Calculated properties

Pb2SnTiO6 (space group P4/mmm) by MACE-MPA-0 (machine-learned potential) => volume per atom 13 Å^3/atom
KNbSe₃ (space group No. 160) by r2SCAN => volume per atom 28 Å^3/atom